DFT results

According to PET-MAD-S 1.6 (machine-learned potential), Hf₅Au (space group Cmmm, #65) (remark: doubtful: it relaxed to a cell whose proportions differ from the given one's by over 8%) has a formation energy of -0.15 eV per atom.